First-principles data

Within transition-state theory with Eckart tunneling on PW6B95-D3(BJ)//ωB97X-D3(BJ), the gas-phase protolysis NiCp(NO) + N$_2$H$_4$ → Ni(NH$_2$NH)(NO) + CpH (remark: the same calculation in ωB97M-V missed its lab check on rates; spin-contaminated) is found to have a log10 k at 100 °C (high-pressure limit, k in cm³ molecule⁻¹ s⁻¹) of -33.6, a log10 k at 200 °C (high-pressure limit, k in cm³ molecule⁻¹ s⁻¹) of -29.2, a log10 k at 300 °C (high-pressure limit, k in cm³ molecule⁻¹ s⁻¹) of -26.4 and a log10 k at 400 °C (high-pressure limit, k in cm³ molecule⁻¹ s⁻¹) of -24.3.
Within transition-state theory with Eckart tunneling on PW6B95-D3(BJ)//ωB97X-D3(BJ), NbCl$_5$ + Si$_2$Cl$_6$ → Nb(SiCl$_3$)Cl$_4$ + SiCl$_4$ (silylation, gas phase) (remark: not checked against measurements) is found to have a log10 k at 100 °C (high-pressure limit, k in cm³ molecule⁻¹ s⁻¹) of -37.0, a log10 k at 200 °C (high-pressure limit, k in cm³ molecule⁻¹ s⁻¹) of -32.5, a log10 k at 300 °C (high-pressure limit, k in cm³ molecule⁻¹ s⁻¹) of -29.5 and a log10 k at 400 °C (high-pressure limit, k in cm³ molecule⁻¹ s⁻¹) of -27.4.
Within transition-state theory with Eckart tunneling on r2SCAN-D4//ωB97X-D3(BJ), AlHCl$_2$ + H$_2$ → AlH$_2$Cl + HCl (gas-phase protonolysis) (remark: the same calculation in ωB97M-V missed its lab check on rates) is found to have a log10 k at 100 °C (high-pressure limit, k in cm³ molecule⁻¹ s⁻¹) of -30.0, a log10 k at 200 °C (high-pressure limit, k in cm³ molecule⁻¹ s⁻¹) of -25.9, a log10 k at 300 °C (high-pressure limit, k in cm³ molecule⁻¹ s⁻¹) of -23.3 and a log10 k at 400 °C (high-pressure limit, k in cm³ molecule⁻¹ s⁻¹) of -21.5.
the gas-phase reaction Hf(N(CH3)2)3Cp + cyclo[NHSiH2NHSiH2] → Hf(NHSiH2NHSiH2(cyclo[CHCHCHCHCH]))(N(CH3)2)3 (second reactant: a molecular model of a silazane ring of two Si; surface modeled: silicon nitride) was studied in transition-state theory with Eckart tunneling on ωB97M-V//ωB97X-D3(BJ) (remark: not checked against measurements; another of the model's groups binds in the highest saddle, which may lie too low; a structure keeps a stray imaginary mode; part of the path wasn't followed, so the barrier may be higher), where its log10 k at 100 °C (high-pressure limit, k in cm³ molecule⁻¹ s⁻¹) equals -26.5, its log10 k at 200 °C (high-pressure limit, k in cm³ molecule⁻¹ s⁻¹) equals -24.4, its log10 k at 300 °C (high-pressure limit, k in cm³ molecule⁻¹ s⁻¹) equals -23.0 and its log10 k at 400 °C (high-pressure limit, k in cm³ molecule⁻¹ s⁻¹) equals -22.0.
Within transition-state theory with Eckart tunneling on ωB97M-V//ωB97X-D3(BJ), the exchange reaction MoO$_2$Cl$_2$(g) + GeH$_4$(g) → MoH(O)$_2$Cl(g) + GeH$_3$Cl(g) (remark: not checked against measurements) is found to have a log10 k at 100 °C (high-pressure limit, k in cm³ molecule⁻¹ s⁻¹) of -30.5, a log10 k at 200 °C (high-pressure limit, k in cm³ molecule⁻¹ s⁻¹) of -26.9, a log10 k at 300 °C (high-pressure limit, k in cm³ molecule⁻¹ s⁻¹) of -24.5 and a log10 k at 400 °C (high-pressure limit, k in cm³ molecule⁻¹ s⁻¹) of -22.8.
the protolysis of Al(CH$_3$CH(CH$_3$)O)(CH$_3$)$_2$ by CH$_3$SH in the gas phase, giving Al(CH$_3$S)(CH$_3$)$_2$ and CH$_3$CH(CH$_3$)OH was studied in transition-state theory with Eckart tunneling on ωB97M-V//ωB97X-D3(BJ) (remark: this method missed its lab check on rates; overstated, as the saddle lies below the reactants), where its log10 k at 100 °C (high-pressure limit, k in cm³ molecule⁻¹ s⁻¹) equals -14.3, its log10 k at 200 °C (high-pressure limit, k in cm³ molecule⁻¹ s⁻¹) equals -13.9, its log10 k at 300 °C (high-pressure limit, k in cm³ molecule⁻¹ s⁻¹) equals -14.1 and its log10 k at 400 °C (high-pressure limit, k in cm³ molecule⁻¹ s⁻¹) equals -14.2.
Within transition-state theory with Eckart tunneling on PW6B95-D3(BJ)//ωB97X-D3(BJ), WO$_2$(OH)Cl + H$_2$O → WO$_2$(OH)$_2$ + HCl (gas-phase protonolysis) (remark: the same calculation in ωB97M-V missed its lab check on rates) is found to have a log10 k at 100 °C (high-pressure limit, k in cm³ molecule⁻¹ s⁻¹) of -20.0, a log10 k at 200 °C (high-pressure limit, k in cm³ molecule⁻¹ s⁻¹) of -18.7, a log10 k at 300 °C (high-pressure limit, k in cm³ molecule⁻¹ s⁻¹) of -17.8 and a log10 k at 400 °C (high-pressure limit, k in cm³ molecule⁻¹ s⁻¹) of -17.1.
the gas-phase protolysis Pt(CH3)3Cp + CH3OH → Pt(CH3O)(CH3)3 + CpH was studied in transition-state theory with Eckart tunneling on PBE0-D3(BJ)//ωB97X-D3(BJ) (remark: the same calculation in ωB97M-V missed its lab check on rates), where its log10 k at 100 °C (high-pressure limit, k in cm³ molecule⁻¹ s⁻¹) equals -28.9, its log10 k at 200 °C (high-pressure limit, k in cm³ molecule⁻¹ s⁻¹) equals -24.9, its log10 k at 300 °C (high-pressure limit, k in cm³ molecule⁻¹ s⁻¹) equals -23.0 and its log10 k at 400 °C (high-pressure limit, k in cm³ molecule⁻¹ s⁻¹) equals -21.7.
Within transition-state theory with Eckart tunneling on r2SCAN-D4//ωB97X-D3(BJ), the gas-phase abstraction Ti(CH3)2Cp2 + H → Ti(CH2)(CH3)Cp2 + H2 (remark: not checked against measurements) is found to have a log10 k at 100 °C (high-pressure limit, k in cm³ molecule⁻¹ s⁻¹) of -9.8, a log10 k at 200 °C (high-pressure limit, k in cm³ molecule⁻¹ s⁻¹) of -9.9, a log10 k at 300 °C (high-pressure limit, k in cm³ molecule⁻¹ s⁻¹) of -10.0 and a log10 k at 400 °C (high-pressure limit, k in cm³ molecule⁻¹ s⁻¹) of -10.0.
the gas-phase protolysis GeCl4 + PH3 → GeCl3PH2 + HCl was studied in transition-state theory with Eckart tunneling on PBE0-D3(BJ)//ωB97X-D3(BJ) (remark: the same calculation in ωB97M-V missed its lab check on rates), where its log10 k at 100 °C (high-pressure limit, k in cm³ molecule⁻¹ s⁻¹) equals -30.5, its log10 k at 200 °C (high-pressure limit, k in cm³ molecule⁻¹ s⁻¹) equals -26.7, its log10 k at 300 °C (high-pressure limit, k in cm³ molecule⁻¹ s⁻¹) equals -24.3 and its log10 k at 400 °C (high-pressure limit, k in cm³ molecule⁻¹ s⁻¹) equals -22.5.
Within transition-state theory with Eckart tunneling on CCSD(T)//ωB97X-D3(BJ), the gas-phase abstraction reaction Al(CH$_3$CH(CH$_3$)O)(CH$_3$)$_2$ + H → Al(CH$_3$C(CH$_3$)O)(CH$_3$)$_2$ + H$_2$ (remark: this method's rates of abstraction were about tenfold off measurements) is found to have a log10 k at 100 °C (high-pressure limit, k in cm³ molecule⁻¹ s⁻¹) of -15.0, a log10 k at 200 °C (high-pressure limit, k in cm³ molecule⁻¹ s⁻¹) of -14.2, a log10 k at 300 °C (high-pressure limit, k in cm³ molecule⁻¹ s⁻¹) of -13.6 and a log10 k at 400 °C (high-pressure limit, k in cm³ molecule⁻¹ s⁻¹) of -13.2.
Within transition-state theory with Eckart tunneling on ωB97M-V//ωB97X-D3(BJ), WOCl$_4$ + Si$_2$Cl$_6$ → WO(SiCl$_3$)Cl$_3$ + SiCl$_4$ (silylation, gas phase) (remark: not checked against measurements) is found to have a log10 k at 100 °C (high-pressure limit, k in cm³ molecule⁻¹ s⁻¹) of -43.9, a log10 k at 200 °C (high-pressure limit, k in cm³ molecule⁻¹ s⁻¹) of -37.9, a log10 k at 300 °C (high-pressure limit, k in cm³ molecule⁻¹ s⁻¹) of -34.0 and a log10 k at 400 °C (high-pressure limit, k in cm³ molecule⁻¹ s⁻¹) of -31.3.
the gas-phase reaction between MoOCl$_4$ and HBr yielding the addition product Mo(OH)BrCl$_4$ was studied in transition-state theory with Eckart tunneling on ωB97M-V//ωB97X-D3(BJ) (remark: not checked against measurements; may be far slower at low pressure), where its log10 k at 100 °C (high-pressure limit, k in cm³ molecule⁻¹ s⁻¹) equals -29.6, its log10 k at 200 °C (high-pressure limit, k in cm³ molecule⁻¹ s⁻¹) equals -26.3, its log10 k at 300 °C (high-pressure limit, k in cm³ molecule⁻¹ s⁻¹) equals -24.0 and its log10 k at 400 °C (high-pressure limit, k in cm³ molecule⁻¹ s⁻¹) equals -22.4.
Within transition-state theory with Eckart tunneling on PBE0-D3(BJ)//ωB97X-D3(BJ), SnClI$_3$ + HI → SnI$_4$ + HCl (gas-phase protonolysis) (remark: the same calculation in ωB97M-V missed its lab check on rates) is found to have a log10 k at 100 °C (high-pressure limit, k in cm³ molecule⁻¹ s⁻¹) of -22.4, a log10 k at 200 °C (high-pressure limit, k in cm³ molecule⁻¹ s⁻¹) of -20.5, a log10 k at 300 °C (high-pressure limit, k in cm³ molecule⁻¹ s⁻¹) of -19.3 and a log10 k at 400 °C (high-pressure limit, k in cm³ molecule⁻¹ s⁻¹) of -18.4.
the gas-phase ligand exchange Ru(Me-amd)2(CO)2 + AlCl3 → Ru(Me-amd)Cl(CO)2 + Al(Me-amd)Cl2 (Me-amd: N,N'-dimethylacetamidinate) was studied in transition-state theory with Eckart tunneling on ωB97M-V//ωB97X-D3(BJ) (remark: not checked against measurements; in ωB97M-V at 300 °C it's limited by collisions, so only an upper bound; overstated, as the saddle lies below the reactants; the pair may be trapped as a complex), where its log10 k at 100 °C (high-pressure limit, k in cm³ molecule⁻¹ s⁻¹) equals -9.6, its log10 k at 200 °C (high-pressure limit, k in cm³ molecule⁻¹ s⁻¹) equals -9.6, its log10 k at 300 °C (high-pressure limit, k in cm³ molecule⁻¹ s⁻¹) equals -9.6 and its log10 k at 400 °C (high-pressure limit, k in cm³ molecule⁻¹ s⁻¹) equals -9.5.
the gas-phase oxidative addition CuCp + HCl → CuHCpCl was studied in transition-state theory with Eckart tunneling on PW6B95-D3(BJ)//ωB97X-D3(BJ) (remark: the same calculation in ωB97M-V missed its lab check on rates; needs a change of spin, so may be far slower; may be far slower at low pressure; a path in another spin may be far faster), where its log10 of the triplet-channel high-pressure limiting rate coefficient in cm³ molecule⁻¹ s⁻¹ at 100 °C equals -31.2, its log10 of the triplet-channel high-pressure limiting rate coefficient in cm³ molecule⁻¹ s⁻¹ at 200 °C equals -27.0, its log10 of the triplet-channel high-pressure limiting rate coefficient in cm³ molecule⁻¹ s⁻¹ at 300 °C equals -24.3 and its log10 of the triplet-channel high-pressure limiting rate coefficient in cm³ molecule⁻¹ s⁻¹ at 400 °C equals -22.3.
Within transition-state theory with Eckart tunneling on PW6B95-D3(BJ)//ωB97X-D3(BJ), the gas-phase abstraction reaction of W(CH$_3$)$_6$ with OH to give W(CH$_2$)(CH$_3$)$_5$ and H$_2$O (remark: not checked against measurements; overstated, as the saddle lies below the reactants) is found to have a log10 k at 100 °C (high-pressure limit, k in cm³ molecule⁻¹ s⁻¹) of -10.5, a log10 k at 200 °C (high-pressure limit, k in cm³ molecule⁻¹ s⁻¹) of -11.0, a log10 k at 300 °C (high-pressure limit, k in cm³ molecule⁻¹ s⁻¹) of -11.2 and a log10 k at 400 °C (high-pressure limit, k in cm³ molecule⁻¹ s⁻¹) of -11.4.
the oxidative addition reaction Rh(Me-amd)(CO)$_2$(g) + CH$_3$OH(g) → RhH(Me-amd)(CH$_3$O)(CO)$_2$(g) (Me-amd: N,N'-dimethylacetamidinate) was studied in transition-state theory with Eckart tunneling on r2SCAN-D4//ωB97X-D3(BJ) (remark: the same calculation in ωB97M-V missed its lab check on rates; may be far slower at low pressure), where its log10 k at 100 °C (high-pressure limit, k in cm³ molecule⁻¹ s⁻¹) equals -34.1, its log10 k at 200 °C (high-pressure limit, k in cm³ molecule⁻¹ s⁻¹) equals -30.0, its log10 k at 300 °C (high-pressure limit, k in cm³ molecule⁻¹ s⁻¹) equals -27.3 and its log10 k at 400 °C (high-pressure limit, k in cm³ molecule⁻¹ s⁻¹) equals -25.4.
the gas-phase oxidative addition of Si$_2$H$_6$ to RhH(CO)$_3$ to form RhH(SiH$_3$)$_2$(CO)$_3$ was studied in transition-state theory with Eckart tunneling on ωB97M-V//ωB97X-D3(BJ) (remark: this method missed its lab check on rates; may be far slower at low pressure), where its log10 k at 100 °C (high-pressure limit, k in cm³ molecule⁻¹ s⁻¹) equals -17.1, its log10 k at 200 °C (high-pressure limit, k in cm³ molecule⁻¹ s⁻¹) equals -16.6, its log10 k at 300 °C (high-pressure limit, k in cm³ molecule⁻¹ s⁻¹) equals -16.2 and its log10 k at 400 °C (high-pressure limit, k in cm³ molecule⁻¹ s⁻¹) equals -15.9.
Within transition-state theory with Eckart tunneling on ωB97M-V//ωB97X-D3(BJ), B(CH$_3$)$_3$ + N$_2$H$_4$ → B(CH$_3$)$_2$(NHNH$_2$) + CH$_4$ (gas-phase protonolysis) (remark: this method missed its lab check on rates) is found to have a log10 k at 100 °C (high-pressure limit, k in cm³ molecule⁻¹ s⁻¹) of -26.5, a log10 k at 200 °C (high-pressure limit, k in cm³ molecule⁻¹ s⁻¹) of -24.1, a log10 k at 300 °C (high-pressure limit, k in cm³ molecule⁻¹ s⁻¹) of -22.4 and a log10 k at 400 °C (high-pressure limit, k in cm³ molecule⁻¹ s⁻¹) of -21.1.
Hf(CH$_3$O)$_2$Cl$_2$ + CH$_3$OH → Hf(CH$_3$O)$_3$Cl + HCl (gas-phase protonolysis) was studied in transition-state theory with Eckart tunneling on r2SCAN-D4//ωB97X-D3(BJ) (remark: the same calculation in ωB97M-V missed its lab check on rates), where its log10 k at 100 °C (high-pressure limit, k in cm³ molecule⁻¹ s⁻¹) equals -15.5, its log10 k at 200 °C (high-pressure limit, k in cm³ molecule⁻¹ s⁻¹) equals -15.3, its log10 k at 300 °C (high-pressure limit, k in cm³ molecule⁻¹ s⁻¹) equals -15.1 and its log10 k at 400 °C (high-pressure limit, k in cm³ molecule⁻¹ s⁻¹) equals -15.0.
the gas-phase insertion AlCl3 + GeH2 → Al(GeH2Cl)Cl2 was studied in transition-state theory with Eckart tunneling on PW6B95-D3(BJ)//ωB97X-D3(BJ) (remark: the same calculation in ωB97M-V missed its lab check on rates; in ωB97M-V at 300 °C it's limited by collisions, so only an upper bound; overstated, as the saddle lies below the reactants; may be far slower at low pressure), where its log10 k at 100 °C (high-pressure limit, k in cm³ molecule⁻¹ s⁻¹) equals -9.5, its log10 k at 200 °C (high-pressure limit, k in cm³ molecule⁻¹ s⁻¹) equals -9.4, its log10 k at 300 °C (high-pressure limit, k in cm³ molecule⁻¹ s⁻¹) equals -9.4 and its log10 k at 400 °C (high-pressure limit, k in cm³ molecule⁻¹ s⁻¹) equals -9.4.
Within transition-state theory with Eckart tunneling on r2SCAN-D4//ωB97X-D3(BJ), the gas-phase protolysis Ta((CH3)3CN)(N(CH3)2)3 + H2O2 → Ta((CH3)3CN)(N(CH3)2)2(OOH) + HN(CH3)2 (remark: the same calculation in ωB97M-V missed its lab check on rates; part of the path wasn't followed, so the barrier may be higher; overstated, as the saddle lies below the reactants) is found to have a log10 k at 100 °C (high-pressure limit, k in cm³ molecule⁻¹ s⁻¹) of -9.6, a log10 k at 200 °C (high-pressure limit, k in cm³ molecule⁻¹ s⁻¹) of -10.5, a log10 k at 300 °C (high-pressure limit, k in cm³ molecule⁻¹ s⁻¹) of -11.2 and a log10 k at 400 °C (high-pressure limit, k in cm³ molecule⁻¹ s⁻¹) of -11.7.
Within transition-state theory with Eckart tunneling on r2SCAN-D4//ωB97X-D3(BJ), the abstraction reaction Ga(CH$_3$)$_3$ + Br → Ga(CH$_2$)(CH$_3$)$_2$ + HBr in the gas phase (remark: the pair may be trapped as a complex) is found to have a log10 k at 100 °C (high-pressure limit, k in cm³ molecule⁻¹ s⁻¹) of -13.6, a log10 k at 200 °C (high-pressure limit, k in cm³ molecule⁻¹ s⁻¹) of -12.9, a log10 k at 300 °C (high-pressure limit, k in cm³ molecule⁻¹ s⁻¹) of -12.5 and a log10 k at 400 °C (high-pressure limit, k in cm³ molecule⁻¹ s⁻¹) of -12.1.